Computed values

Crystal; Case; Functional; Remark; Result
fully CH3-capped Si(111) (1:1 ratio of CH3 to top-layer Si); etch step (*Si)3Si(CH3) + HF(g) + H2O(g) → (*Si)2SiF(CH3) + *SiH + H2O(g) (HF breaking the Si-Si back bond, with H2O as the proton's relay), periodic slab with a lateral area of 1.15 nm²; HSE06-D3(BJ)//r2SCAN+rVV10 with a ωB97M-V cluster correction; r2SCAN+rVV10 missed its lab check on barriers; "activation barrier (from the adsorbed state) 3.37 eV; transition-state energy (relative to the separated reactants) 2.78 eV; reverse barrier (from the adsorbed products) 2.89 eV"
amorphous SiO2 with an areal OH density of 4.1 groups/nm²; "reaction O-H* + O-SiH3* → (O)2SiH2* + H2 (later ligand exchange; following O-H* + SiH3(NiPr2) → O-SiH3* + HNiPr2; the grafted Si is bonded to one O of the surface), 1.45 nm² slab cell"; rev-vdW-DF2//r2SCAN+rVV10; "r2SCAN+rVV10 missed its lab check on barriers; one patch of a glass that a learned potential made"; "activation barrier 1.18 eV; reverse barrier (from the adsorbed products) 1.89 eV"